Simulation summary

r2SCAN+D3(BJ) predicts that ordered BiSI$_{0.25}$Cl$_{0.75}$ (Pm) has a mean bond length at the Cl site for 2-fold coordination of 2.898 Å and a mean bond length at the I site for 2-fold coordination of 3.188 Å. GGA-PBEsol predicts that CsSrCl$_{3}$ (Cm) has a mean bond length at the Cl site for 2-fold coordination of 2.810 Å. PBE+D3(BJ) predicts that Be2BrCl3 (Cm) has a mean bond length at the Cl site for 2-fold coordination of 2.026 Å and a mean bond length at the Br site for 2-fold coordination of 2.190 Å. GGA-PBEsol gives ordered Cd$_{0.5}$Hg$_{0.5}$ZnPBr$_{0.75}$Cl$_{0.25}$ (Fmm2) a mean bond length at the Cl site for 2-fold coordination of 2.665 Å.